Computed values

According to PBEsol, RuPtNi2Si2Ge2 [Pm] ((1+1) SL) has a mean nearest-neighbour (NN) distance of germanium for a coordination number of 6 of 2.447 Å and a mean nearest-neighbour (NN) distance of silicon for a coordination number of 6 of 2.445 Å.